Simulation summary

When the (Zr$_\text{Si}$–As$_\text{Si}$) defect complex in α-quartz silicon(IV) oxide (charge 0, spin 1/2, about C1 symmetry, nucleus: O with 1 Si at 1.63 Å, 1 As at 1.86 Å and 1 Zr at 2.84 Å, 1.86 Å from the atom with the most spin) is calculated with r²SCAN on HSE06 geometries (remark: this charge is never the stable one), the ¹⁷O NQCC is -5.58 MHz and the site spin magnetisation (Voronoi-cell integration) is 0.228 electrons.

We ran r²SCAN + one-dimensional multiphonon theory with HSE06 coupling on the point defect Ag$_\text{In}$ in bixbyite diindium trioxide in Ia$\bar{3}$ (on In bonded to 6 O at 2.19 Å on average, magnetization 0 μB per cell at charge 0 and 1 μB per cell at charge -1) (remark: depends on where the coupling is taken; such values missed their lab check badly, and real capture can be far faster) and found that its direct multiphonon-emission cross section for conduction-band electron capture at 300 K, q = 0 is 3.4e-21 cm².

When palladium adatom on free-standing single-layer 1T-ZrS$_{2}$ is calculated with rev-vdW-DF2 (remark: not checked against measurements), the defect formation energy in the neutral charge state, with the Pd chemical potential set by fcc Pd is 0.35 eV.

We ran r2SCAN meta-GGA on a Ga atom (bonded to 4 O; 3.75 Å from the defect) at interstitial H (charge -1; as a hydroxyl; nearest metals Zn at 2.4 Å, Ga at 2.4 Å, Ga at 2.6 Å, Ga at 2.8 Å and Zn at 3.1 Å) in non-crystalline In–Ga–Zn oxide with [In]:[Ga]:[Zn] = 1:3:6 (remark: such values missed their lab check; a learned potential made the glass; metals trap two of the electrons, and in HSE06 such forms are almost never as stable as charge +1) and found that its C_Q(⁷¹Ga) is -14.0 MHz and its quadrupolar asymmetry parameter η$_{Q}$ is 0.69.

We ran ωB97X-D3(BJ) on the transition state of the gas-phase protolysis Si(CH3)3(OCH3) + CH3OH → Si(CH3)2(OCH3)2 + CH4 (singlet path) and found that its magnitude of the imaginary wavenumber is 856 cm-1 and its q$_{Hirshfeld}$ (first reactant fragment) is -0.14 e.

When CH4 adsorbed on bare NiO(100) (coverage 0.73 per nm², intact) is calculated with r²SCAN+rVV10 (remark: no Hubbard U), the d$_{min}$(C_ads···Ni_surf), nonbonded is 2.78 Å and the maximum adsorption-induced C–H bond length change is 0.007 Å.

We ran HSE06 hybrid DFT on the (Li$_\text{Al}$–Hf$_\text{Al}$) defect complex in aluminium nitride (charge 0, spin 1/2, about C1 symmetry, nucleus: N with 3 Al at 1.89 to 1.91 Å and 1 Li at 2.26 Å, with the most spin) and found that its l = 1 component of the spin population in the atom's PAW sphere is 0.505 electrons.

When a Si atom (bonded to 3 H and N) of intact adsorbed trisilylamine on bare cubic TaN(100), distorted (coverage 0.65 per nm²) is calculated with RPBE ΔSCF on r²SCAN+rVV10 geometries (remark: not checked against measurements; the thin slab distorts; the surface is metastable, as it has a lower form; the slab is probably too thin, so it may be 0.4 eV off; at best metastable, as a reacted form is lower; a bond of the surface opens), the ΔBE(Si 2p3/2) vs. Si bonded to 3 H and N in SiH$_{3}$(NSi$_{2}$H$_{6}$)(g) (adsorbate-free surface work function added) is -2.33 eV.

When the point defect P$_\text{Se}$ in triclinic Ge$_{4}$SeS$_{3}$ in P$\bar{1}$ (ordered alloy) is calculated with r²SCAN+rVV10, the d$_{min}$(P–Ge), q = 0 is 2.38 Å, the Δr(P) from the lattice site, q = 0 is 0.12 Å, the d$_{min}$(P–Ge), q = -1 is 2.43 Å and the Δr(P) from the lattice site, q = -1 is 0.05 Å.

When the (Sr$_\text{Hf}$–C$_\text{O}$) defect complex in hafnium zirconate in Pc (polar orthorhombic phase, Hf and Zr in alternate (001) planes, charge +1, spin 1/2, on the O site with 2 Hf and 2 Zr at a mean 2.19 Å, about C1 symmetry, nucleus: O with 1 Hf at 2.06 Å, 2 Zr at 2.11 to 2.26 Å and 1 Sr at 2.45 Å, 2.78 Å from the atom with the most spin) is calculated with r²SCAN on HSE06 geometries (remark: this charge is never the stable one; in a test radical the isotropic part was over 25% off the all-electron value), the a$_{iso}$(¹⁷O) is -18.2 MHz and the anisotropic ¹⁷O hyperfine coupling constant b (A∥ = a + 2b) is -5.51 MHz.

We ran rev-vdW-DF2 on the reaction 2 Ni(acac)2(g) + 7 Al(C2H5)3(g) → Ni2Al3(s) + 4 Al(C2H5)2(acac)(g) + 13 C2H4(g) + 13/2 H2(g) (acac: acetylacetonate) (remark: this method missed its lab check, putting depositions too far uphill) and found that its reaction energy from total electronic energies is -0.71 eV, its ΔG$_{rxn}$ (200 °C, each gas at 1 bar) is -10.97 eV, its ΔG$_{rxn}$ (300 °C, each gas at 1 bar) is -12.74 eV and its ΔG$_{rxn}$ (400 °C, each gas at 1 bar) is -14.50 eV.

When an O atom (bonded to 4 In; 2.74 Å from the defect) at interstitial H (charge -1; as H on metal; nearest metals In at 1.9 Å, In at 2.0 Å, Zn at 2.9 Å, In at 3.1 Å and In at 3.1 Å) in amorphous In-Zn-O with In:Zn = 2:1 is calculated with r2SCAN meta-GGA (remark: not checked against measurements; a learned potential made the glass; usually not the lowest form at this charge; without the cell's charged background, about 0.2 eV higher per unit of positive charge; with the core hole its sign may differ), the initial-state contribution to the O 1s binding energy shift from the average over O atoms in the defect-free film is -0.12 eV and the initial-state oxygen 1s core-electron binding energy minus that of the same atom without the defect is -0.03 eV.

We ran harmonic transition-state theory on RPBE//rev-vdW-DF2 on the reaction H2O2* → 2 OH* on Mo(110) precovered with 8.9 Cl per nm² (1.12 nm² cell) (remark: the barrier may be too high, as the path starts above the reactants' lowest state; the layer rearranges into a higher form than its reference, and a lower one may exist; the saddle is mainly another motion than the bond's breaking) and found that its decadic logarithm of the reactive sticking coefficient at 300 °C in the absence of blocking by the layer is -16.3.

When the surface reaction CHCHCHCHCHCH_ads → CHCHCHCHCCH_ads + H_ads on single-crystal W(110) is calculated with optB88-vdW//rev-vdW-DF2 (remark: not checked against measurements), the reaction energy at infinite separation of the adsorbed species is -0.90 eV.

We ran HSE06 ΔSCF on r²SCAN+rVV10 geometries on a surface Hf atom (bonded to 6 O, and to O of the adsorbate; 1.3 Å below the adsorbate-free surface's top heavy atom; one of 2 alike) beside intact adsorbed Si(OEt)4 on bare ($\bar{1}$11) surface of monoclinic HfO$_{2}$ (coverage 0.76 × 10¹⁴ cm⁻²) (remark: its lab check passed, but had no case like this; its calibration, in a metal, may not carry over; less sure for a transition metal in a compound) and found that its Hf 4f7/2 BE (vs. E$_{vac}$ of the adsorbate-free surface, one-point calibration to experiment) is 21.78 eV.

When Mo on Si's site at the C core of the basal 30° Shockley partial in SiC in P63mc (4H polytype, Burgers vector 1/3⟨1-100⟩, line along ⟨11-20⟩, glide plane (0001), core structure: glide set, with its core atoms paired along the line, one defect per 12.3 Å of line) is calculated with HSE06 on r²SCAN geometries (remark: not checked against measurements), the (0/-1) transition level above the bulk valence band maximum for the defect in bulk material is 3.08 eV.

We ran rev-vdW-DF2 on AlH(CH$_{3}$) on Al/Cu-terminated η2-CuAl(001) (axis setting b < c < a) and found that its net Bader charge of the adsorbate is 0.09 e, its change in work function due to adsorption of one adsorbate per 1.23 nm² is 0.16 eV and its ω$_{max}$ of the adsorbate (harmonic) is 3018 cm-1.

We ran ωB97M-V/C-PCM//B3LYP-D4 on the H2C2O4-mediated scission of the W–O bond of the WO$_{3}$ cluster model WO$_{2}$(OH)-OWO$_{2}$OH in water (with 3 extra explicit water molecules and 1 M etchant, route where the new group first attaches to the metal) (remark: this method missed its lab check; no saddle was found, so a constrained structure stands in for it; includes the metal's uptake of water; the metal may hold too few waters; forms with a further bridge, which can be much lower, were left out) and found that its Gibbs free energy of TS2 (W–O bond formation) relative to the separated reactants at 25 °C is -28.4 kJ/mol.

We ran r2SCAN meta-GGA on the point defect Na$_\text{C}$ in diamond (carbon) (N↑ − N↓ equivalent to 0 μB at q = +1 and 1 μB at q = 0, higher-lying local minimum at q = 0) (remark: the spin is unsure; may be a broken-symmetry spin state) and found that its mass-weighted displacement ΔQ between charge states +1 and 0 is 1.08 amu^½ Å and its largest atom displacement on changing charge state, +1/0 is 0.19 Å.

When an O vacancy (charge +2) in amorphous Ga-Zn-O with Ga:Zn = 2:1 is calculated with r2SCAN meta-GGA (remark: not checked against measurements; a learned potential made the glass; with the core hole its sign may differ; some sites include a lasting rearrangement of the glass), the scatter (1σ) of the initial-state O 1s binding-energy shift among 34 sites, each averaged over the O within 4 Å of the defect, relative to the same atoms without it is 0.14 eV.

When one impact of a neutral 25 eV Ar atom on Si(100)-(2×1), with one H on each dimer atom, after adding 2.5 HCl per nm² (0 K slab, normal-incidence trajectory whose line lies 0.89 Å from H 0.8 Å under the top and 0.40 Å from Si 2.1 Å under the top) is calculated with r²SCAN molecular dynamics (remark: one trajectory, not a mean), the final kinetic energy of the remaining atoms after 438 fs is 8.71 eV, the rise in the system's potential energy when the run ends at 438 fs is 9.81 eV and the total energy absorbed by the damping that represents the bulk at the final time of 438 fs is 5.64 eV.

When SiCl$_{3}$(ads) on NiSi$_{2}$(111) with Si termination and a precoverage of 13.0 Si/nm² (simulation cell of 1.15 nm² in the surface plane) is calculated with rev-vdW-DF2 (remark: the surface itself rearranges), the net Bader charge of the adsorbate is -0.28 e, the Δφ on adsorption is 0.22 eV and the ω$_{max}$ of the adsorbate (harmonic) is 549 cm-1.

We ran HSE06 on r²SCAN geometries on an O atom (bonded to 3 In and 1 Zn at 2.07 to 2.45 Å) in amorphous In-Zn oxide (In:Zn = 1:3) (defect-free, quenched sample 7) (remark: such values missed their lab check; a learned potential made the glass) and found that its ¹⁷O quadrupole coupling constant (C_Q) is 4.49 MHz.

We ran DD-r²SCAN on the point defect Rh$_\text{In}$ in indium monophosphide (charge-state-specific ground-state geometry) (remark: the spin is unsure) and found that its (+/0) defect level above the top of the valence band is 0.53 eV, its pressure derivative of the (+1/0) level position above the valence-band maximum is -3 meV/GPa and its pressure coefficient of the (+1/0) transition level relative to the conduction band, as depth below the CBM is 91 meV/GPa.

We ran r²SCAN+rVV10//rev-vdW-DF2 on the adsorbate cyclo[C(CH$_{2}$CH$_{3}$)CH$_{2}$CH$_{2}$CH$_{2}$CH] on a RuAl(110) slab with Al and Ru both in the terminating layer (remark: the same calculation in rev-vdW-DF2 missed its lab check; the slab's lower magnetic state isn't used) and found that its ΔE$_{ads}$ (negative for stable adsorption) is -1.60 eV and its E$_{form}$ using CH$_{4}$ gas and H$_{2}$ gas as references is 5.05 eV.

We ran r²SCAN on HSE06 geometries on the point defect Ir$_\text{Ga}$ in gallium mononitride (charge +1, spin 1/2, about Cs symmetry, nucleus: Ga with 4 N at 1.94 to 1.98 Å, 3.26 Å from the atom with the most spin, mean of 2 alike) and found that its ⁶⁹Ga quadrupolar coupling constant C$_{Q}$ is 10.9 MHz and its site spin magnetisation (Voronoi-cell integration) is 0.006 electrons.

We ran r²SCAN ΔSCF on r²SCAN+rVV10 geometries on a C atom (in a molecule with no bond to the surface; bonded to 3 C and Ru; one of 3 alike) of intact adsorbed (2,4-dimethylpentadienyl)(ethylcyclopentadienyl)ruthenium on (0001) face of beta-Si$_{3}$N$_{4}$ bearing 6.0 NH$_{2}$ and 6.0 NH species per square nanometre (coverage 0.67 × 10¹⁴ cm⁻²) (remark: not checked against measurements) and found that its core-level C 1s binding-energy shift (relative to C bonded to 3 C and Ru in gaseous Ru(EtCp)(dmpd), a mean over 3 such atoms) is -0.54 eV, its initial-state part of the C 1s shift (relative to C bonded to 3 C and Ru in gaseous Ru(EtCp)(dmpd), a mean over 3 such atoms) is 0.12 eV and its final-state (screening) part of the C 1s shift (relative to C bonded to 3 C and Ru in gaseous Ru(EtCp)(dmpd), a mean over 3 such atoms) is -0.66 eV.

We ran r²SCAN+rVV10 on the removal of one surface atom as SrCl2(g) on HCl-covered tetragonal SrTiO$_{3}$(001), TiO$_{2}$-terminated, at 9.9 HCl per nm², starting from the bare surface (lateral cell area of 1.21 nm²) (remark: not checked against measurements; a rebuilt layer, which a real surface needn't reach; an upper bound) and found that its energy of removal at the most favourable site found, using surface ligands where any are needed is 3.88 eV.

We ran PBEsol ΔSCF on HSE06 geometries on an Al atom (bonded to 5 O at 1.84 to 2.21 Å and 1 As at 2.59 Å; bonded to the added O; 1.3 Å into the amorphous Al2O3 from the interface) at an As dangling bond (backed by one Al, one Ga and one In) with added OH (charge -2; 0.1 Å into the In0.5Ga0.5As from the interface) in a stack of Al$_{2}$O$_{3}$ film on the As-terminated In$_{0.5}$Ga$_{0.5}$As(001) substrate (remark: atoms' shifts narrowly missed their lab check; one small model of the interface; the alloy is an ordered stand-in; the passivant doesn't stay bonded at the defect; the defect has rebonded away from its first site; the frozen core made Al's shifts 12% off in test molecules) and found that its Al 2p BE shift vs. the same atom without the defect is -0.69 eV, its Al 2p initial-state shift referenced to the same atom without the defect is -0.73 eV and its core-hole screening contribution to the Al 2p shift with respect to the same atom in the absence of the defect is 0.04 eV.

When AlAs (F-43m) with Sn on 3.12% of the Al sites (6.8×10²⁰ cm⁻³) (periodic array of neutral dopants, at the undoped r2SCAN lattice, no spin-orbit coupling) is calculated with HSE06 on r²SCAN geometries (remark: not checked against measurements; its carriers are neither clearly free nor bound), the mean energy of the majority-spin Sn s level in the conduction band (above the valence band edge) is 2.24 eV, the bottom of the majority-spin Sn s level in the conduction band (above the valence band edge) is 2.24 eV, the top of the majority-spin Sn s level in the conduction band (above the valence band edge) is 2.24 eV, the filling of the majority-spin Sn s level in the conduction band is 98 % and the share on Sn of the majority-spin Sn s level in the conduction band is 30 %.

We ran r2SCAN meta-GGA on an O vacancy holding one H in amorphous In-Ga-Mg oxide (In:Ga:Mg = 1:1:1) (charge -1, with H bonded to In at 1.72 Å, In at 2.25 Å, and 2.53 Å from the nearest O) (remark: a learned potential made the glass; this method's wavenumbers just missed their lab check) and found that its highest harmonic wavenumber of H is 1764 cm-1 and its Bader charge of H is -0.41 e.

When the gas-phase dissociative ionization e⁻ + BMe2(hfac) → BMe2⁺ + hfac + 2 e⁻ (hfac: hexafluoroacetylacetonato) is calculated with B2GP-PLYP-D3(BJ)//ωB97X-D3(BJ) (remark: not checked against measurements), the 0 K thermochemical threshold energy is 11.72 eV.